## B$_2$PAs in P$\bar{4}$m2, +1.5% biaxial strain in the (100) plane, other dimensions held
PET-OMat-S (machine-learned potential) results
energy difference ΔE with respect to the unstrained lattice: 6.547 meV/atom
mean in-plane stress σ$_∥$ (positive = tensile): 5.277 GPa